With rev-vdW-DF2, we obtain for the band of the rock of CH3 bonded to N (the highest in wavenumber of 3 such; one mode per cell) at the reacting site before the step NMe2* → MeN=CH2* + H* (earlier: NMe2 is adsorbed alone) on pristine Ru(0001) slab (A_cell = 1.0 nm²) (remark: not checked against measurements) an absolute IR intensity A per cell (E-field perpendicular to the surface) of 3.5 km/mol. Calculations on Si2Cl6* → SiCl2SiCl3* + Cl*, Ni/Si-terminated NiSi(111), 1.9 acac nm⁻² precoverage (1.54 nm² cell, acac: acetylacetonate) with harmonic transition-state theory on r2SCAN+rVV10//rev-vdW-DF2 (remark: the same calculation in rev-vdW-DF2 missed its lab check on clean surfaces' barriers; may be too fast, as any rise to the separated fragments isn't counted) yield a 200 °C forward rate constant, log10(k/s⁻¹) of 2.3, a 300 °C forward rate constant, log10(k/s⁻¹) of 4.0, a 400 °C forward rate constant, log10(k/s⁻¹) of 5.2 and a log₁₀ of the reaction probability per gas-surface collision at 300 °C, without blocking by the layer of -7.6. With r2SCAN, we obtain for an O atom (bonded to 2 Ga and 1 Zn; 3.24 Å from the defect) at an O vacancy (charge +2; the missing O was bonded to 1 In, 1 Ga and 1 Zn; nearest metals Ga at 2.4 Å, In at 2.5 Å, Zn at 2.6 Å, Ga at 2.8 Å and Zn at 3.3 Å) in low-density amorphous structure of InGaZnO4 at 5.24 grams per cubic centimetre (remark: such values missed their lab check; a learned potential made the glass) an oxygen-17 quadrupolar coupling C_Q of 5.61 MHz and an asymmetry parameter η of the electric field gradient tensor of 0.32. With r2SCAN with a full core hole, we obtain for an O atom (neighbours Ga at 1.85 Å (which has 4 O), Zn at 1.97 Å (4 O), Zn at 2.10 Å (4 O), In at 2.24 Å (6 O); 3.59 Å from the defect) at an O vacancy (charge 0; the missing O was bonded to 2 In and 2 Zn; nearest metals In at 1.8 Å, In at 1.9 Å, Zn at 2.0 Å, Zn at 2.6 Å and Ga at 3.7 Å) in amorphous 5:1:6 indium-gallium-zinc oxide (remark: such values missed their lab check; a learned potential made the glass) an oxygen K-edge absorption threshold shift ΔE relative to the same atom in the absence of the defect of 0.33 eV and an O K-edge XAS centroid shift vs. the same atom in the defect-free structure of 0.10 eV. Calculations on the gas-phase formation of Ta(OH)4I and HI from Ta(OH)3I2 and H2O by protonolysis with PW6B95-D3(BJ)//ωB97X-D3(BJ) (remark: the same calculation in ωB97M-V missed its lab check on activation energies) yield an enthalpy change at 298 K from the separated reactants to the singlet activated complex of step 2 of 2 of -14.0 kJ mol⁻¹. With RPBE//r2SCAN+rVV10, we obtain for the removal of one surface atom as WCl5(g) on W(110) with 10.6 × 10¹⁴ Cl atoms/cm² adsorbed onto its 0.5 ML (2×1) phase of threefold-hollow O (A = 1.13 nm² per surface cell) (remark: not checked against measurements; a rebuilt layer, which a real surface needn't reach; an upper bound) an energy cost of removal at the easiest site found, with any ligands abstracted from the surface of -1.42 eV. With r2SCAN, we obtain for interstitial rhenium (Re(i)) in niobium nitride (Nb4N3) (I4/mmm) a Re Bader charge of -0.49 e, a μ(Re) of 0 μB, a relaxation volume of 18.4 Å3, a shortest Re-N interatomic distance of 2.30 Å and a shortest Re-Nb interatomic distance of 2.36 Å. Calculations on monoclinic P21/c Hf0.5Zr0.5O2 co-doped with Sc (9.38%) and P (9.38%) on the cation sublattice (fully relaxed Hf13Zr13Sc3P3O64 supercell, one special quasi-random structure) with r2SCAN (remark: not checked against measurements) yield a relative energy (polar Pca2_1 phase = 0) of -96.9 meV per formula unit. Calculations on an O atom (bonded to 3 In and 1 Zn; 3.71 Å from the defect) at an O vacancy (charge 0; the missing O was bonded to 3 In; nearest metals In at 1.8 Å, In at 1.9 Å, In at 2.2 Å, Zn at 3.4 Å and Zn at 3.5 Å) in In-Zn-O in the amorphous phase (In:Zn at. ratio 5:1) with HSE06 on r2SCAN geometries (remark: such values missed their lab check; a learned potential made the glass; it may ionize in a larger cell; includes a lasting rearrangement of the glass) yield an oxygen-17 quadrupolar coupling C_Q of 2.02 MHz. With r2SCAN+rVV10, we obtain for a (110) slab in vacuum with 10 cation layers cleaved from bulk rock-salt ZnO (space group Fm-3m) (2×2 supercell, 3 HF adsorbed on each surface per 51 Å² cell) (remark: not checked against measurements) an average nearest-neighbour bond length in cation plane 1 counted inwards from the surface (mean of upper and lower faces) of 1.996 Å, an average nearest-neighbour bond length in cation plane 2 counted inwards from the surface (mean of upper and lower faces) of 2.107 Å, an average nearest-neighbour bond length in cation plane 3 counted inwards from the surface (mean of upper and lower faces) of 2.127 Å, an average nearest-neighbour bond length in cation plane 4 counted inwards from the surface (mean of upper and lower faces) of 2.128 Å and an average nearest-neighbour bond length in cation plane 5 counted inwards from the surface (mean of upper and lower faces) of 2.130 Å. Calculations on gaseous Ni(PH2)Cl with ωB97X-D3(BJ) yield a permanent electric dipole moment (μ) of 4.45 D. With transition-state theory on rev-vdW-DF2//r2SCAN+rVV10, we obtain for the etch step (*GeCl)(*Si)2SiCl + HCl(g) → (*GeCl)(*Si)SiCl2 + *SiH (HCl breaking the Si-Si back bond) on Si0.5Ge0.5(100)-(2×1), with one Cl on each dimer atom (at the Si that starts bonded to Cl at 2.05, Si at 2.34, Si at 2.36 and Ge at 2.47 Å, whose 2.36 Å bond breaks, 1.22 nm² cell) (remark: r2SCAN+rVV10 missed its lab check on barriers; one random arrangement of the alloy) a log10 of the reaction rate per free site in s⁻¹ from the gas phase at 1 Torr and 25 °C of -19.0, a log10 of the reaction rate per free site in s⁻¹ from the gas phase at 1 Torr and 250 °C of -9.6, a log10 of the reaction rate per free site in s⁻¹ from the gas phase at 1 Torr and 600 °C of -4.5 and a log base 10 of the per-second reaction rate constant of the adsorbed species at 25 °C of -12.5.